trigonal SnGe3 in P3m1, No. 156, Sb_Ge defect (next to 1 Ge and 3 Sn), substitution level 1/27
functional: DFT-PBEsol
energy of substitution: 0.51 eV

tetragonal AlBAs2 in P-4m2, No. 115
functional: DFT-PBE
remark: doubtful
εs: 12.6